First-principles data

* Pb₆S₃SeTe₂ (C2/m, No. 12), (100) surface plane, 13.2-Å-thick slab: r2SCAN ionisation energy 4.85 eV
* ordered In₀.₇₅Ga₀.₂₅Se₀.₇₅S₀.₂₅ (P3m1, No. 156), neutral gallium self-interstitial (Gaᵢ), 32 atoms per supercell, pure elements as reference: PBE+D3(BJ) (remark: doubtful) defect formation energy 1.02 eV
* BiSbSTe₂, neutral sulfur vacancy (VS) (next to 2 Bi and 4 Sb) in a sheet, 20-atom host supercell: HSE06 ionisation energy 4.45 eV
* Ta (Im-3m), V substituting for Ta, 1 in 32: PBE DOS near EF (about ±0.4 eV) 1.327 states/eV per atom